Simulation summary

With AK13, we obtain for In3Sc2N5 [C2/m, monoclinic] (uniaxial [001] strain of +3%) a mean electron effective mass of 0.22 m_e.
Calculations on MgBe3Se4 [P-43m, cubic] with mBEEF yield a mean electron effective mass of 0.42 m_e.
With DFT-LDA, we obtain for C8H18N2Se4 [C2/m, monoclinic] a mean electron effective mass of 1.42 m_e.
With HSE06+D3(BJ), we obtain for SiHBr3 [P63, hexagonal] a mean electron effective mass of 0.85 m_e.
In the lab, unstrained ZnS (phase not stated) shows an electron mass of 0.28 m_e (at Γ). Calculations on ZnS [P3m1] (+2% biaxial strain in the (10-10) plane) with r2SCAN meta-GGA yield a mean electron effective mass of 0.19 m_e.
Calculations on RbPtO6I [P312] with r2SCAN meta-GGA (remark: doubtful) yield a mean electron effective mass of 1.98 m_e.
Calculations on lithium barium orthosilicate [I-42m, tetragonal] ((100)-plane biaxial strain: +2%) with HSE06 hybrid DFT yield a mean electron effective mass of 0.52 m_e.
Calculations on C7H11NO4 [P21, monoclinic] (pressure: 1 GPa) with HSE06+D3(BJ) (remark: doubtful) yield a mean electron effective mass of 3.26 m_e.
Calculations on Ga4Al3P3As4 [Imm2, orthorhombic] with TM yield a mean electron effective mass of 0.34 m_e.
With LAK, we obtain for C26H10F2N4S2 [P-1, triclinic] (pressure: 3 GPa) a mean electron effective mass of 0.93 m_e.
Calculations on C6H16Al2Cl4N2 [P-1, triclinic] with rev-vdW-DF2 yield a mean electron effective mass of 1.04 m_e.
With DFT (PBEsol), we obtain for SrPtO3 [Cmcm] a mean electron effective mass of 1.22 m_e.
With DFT (PBEsol), we obtain for Cs2GeCl3Br [I4mm] a mean electron effective mass of 0.24 m_e.
With mBEEF, we obtain for Mg2SeS [P-4m2, tetragonal] a mean electron effective mass of 0.30 m_e.
Calculations on Ba3Zn2O5 [Immm, orthorhombic] with DFT (PBEsol) (remark: doubtful: the gap is so narrow that the bands may be inverted) yield a mean electron effective mass of 0.38 m_e.
Calculations on Rb2CaMgSb2 [P-4m2, tetragonal] (uniaxial [001] strain of -0.5%) with DFT (PBEsol) yield a mean electron effective mass of 0.16 m_e.
With r2SCAN meta-GGA, we obtain for AuHg2AlS4 [I-42m, tetragonal] (remark: doubtful: the gap is so narrow that the bands may be inverted) a mean electron effective mass of 0.07 m_e.
With r2SCAN meta-GGA, we obtain for SrCaF4 [P4/mmm, tetragonal] a mean electron effective mass of 0.57 m_e.
Calculations on Zn3STe2 [Imm2, orthorhombic] with r2SCAN meta-GGA yield a mean electron effective mass of 0.14 m_e.
Calculations on BaSrAg2P2 [P-3m1, trigonal] with r2SCAN meta-GGA (remark: doubtful) yield a mean electron effective mass of 1.01 m_e.
Calculations on C6H3F3 [C2/c, monoclinic] (pressure: 6 GPa) with HSE12 yield a mean electron effective mass of 2.58 m_e.
Calculations on C5H4N2O2 [P21/m, monoclinic] (pressure: 1 GPa) with HISS yield a mean electron effective mass of 2.38 m_e.
With r2SCAN-L, we obtain for Pb2SeTe [Cm, monoclinic] a mean electron effective mass of 0.21 m_e.
With r2SCAN+rVV10, we obtain for NiPt3O8 [P-3m1, trigonal] a mean electron effective mass of 1.91 m_e.
Calculations on C10H24Cu2N4O8 [P-1] (at 8 GPa) with DFT-LDA (remark: not the ground state; doubtful: the gap is so narrow that the bands may be inverted) yield a mean electron effective mass of 2.42 m_e.
Calculations on PdSe2Br6 [P-1, triclinic] with r2SCAN+D3(BJ) yield a mean electron effective mass of 1.39 m_e.
Calculations on h-boron nitride (under uniaxial strain of -3.6% in the [1-100] direction, other dimensions fixed) with rSCAN yield a mean electron effective mass of 0.55 m_e.
With SG4, we obtain for K2AuCuSe2 [C2/m, monoclinic] a mean electron effective mass of 0.36 m_e.
With TASK, we obtain for ScAgS2O8 [C2/m, monoclinic] (remark: doubtful) a mean electron effective mass of 2.58 m_e.
With SG4, we obtain for MgZn6S6Se [R3m, rhombohedral] a mean electron effective mass of 0.16 m_e.
With mBJ, we obtain for BaMgAg2P2O8 [P-3] a mean electron effective mass of 0.50 m_e.
With DFT (PBEsol), we obtain for SrTiV2O8 [P-3m1, trigonal] ((11-20)-plane biaxial strain: +2.4%) a mean electron effective mass of 1.03 m_e.